First-principles data

| Formula | Symmetry | Theory | Remark | Formation energy [eV per atom] |
|---|---|---|---|---|
| MgMn2Cl6 | C2/m | rVV10 | not the ground state | -1.52 |